Simulation summary

Crystal, Space group, experiment, Functional, Remark, Formation energy [eV/atom]
MgZrNi₄, "F-43m, cubic", -, LAK, -, -0.29
Pb₃Si₂C₃, "Fmm2, orthorhombic", -, WC, doubtful: it includes the strain energy of another functional's geometry, 0.79
In2Al5Sb7, R3m, -, DFT-PBEsol, -, -0.09
Zn₄SSe₂Te, "P4/mmm, tetragonal", -, DFT-HSE06, doubtful: it includes the strain energy of another functional's geometry, -0.47
ordered Hf₀.₅Zr₀.₅Au₄, "P4/m, tetragonal", -, DFT-r2SCAN, -, -0.44
Li₂YBiTe₄, "P2/m, monoclinic", -, optB88-vdW, doubtful: it includes the strain energy of another functional's geometry, -0.96
Ti₂AlC MAX phase, -, -, MS2, -, -0.75
Cu₂CdTiS₄, "I-42m, tetragonal", -, PET-MAD-S 1.6 (machine-learned potential), -, -0.89
CSi9, R3m, -, DFT (LDA), doubtful: it includes the strain energy of another functional's geometry, 0.21
HfSiO₄, "F-43m, cubic", "HfSiO4 (hafnon (zircon structure), I41/amd): formation enthalpy = -2050.6 kJ/mol (298 K, drop solution calorimetry)", DFT (LDA), -, -3.23
RuPdGe₂, "P4/mmm, tetragonal", -, DFT-r2SCAN, -, -0.13
Sc₂Pt₄Cu₂B, "I4/mmm, tetragonal", -, SevenNet-0 (machine-learned potential), -, -0.84
RhIn₂, "P4/mmm, tetragonal", -, MS1, -, -0.37
Hf₂WAl₃, "R-3m, rhombohedral", -, DFT-r2SCAN, -, -0.40
ordered AlAs₀.₄Sb₀.₆, "R3m, rhombohedral", -, DFT-PBEsol, -, -0.21
NaLuBi₂O₆, "R3, rhombohedral", -, WC, -, -1.78
InGa2As2Sb, Cm, -, vdW-DF2, -, -0.19
Hf₅Hg, "P4/mmm, tetragonal", -, MACE-MPA-0 (machine-learned potential), -, -0.03
Au₂ZnSiTe₄, "I-42m, tetragonal", -, BLYP+D3(BJ)-ATM, -, -0.02
Fe6BGe2, P-62m, -, DFT-HSE06, -, -0.03
W₃Ta, "P4/mmm, tetragonal", -, DFT-PBEsol, -, -0.09
Na₂SnGeCl₆, "R3, rhombohedral", -, DFT (LDA), -, -1.42
Pd₂Ni₄AgAuSn₄, "Immm, orthorhombic", -, DFT-r2SCAN, -, -0.12
KAlSe₂, "C2, monoclinic", -, WC, doubtful: it includes the strain energy of another functional's geometry, -1.09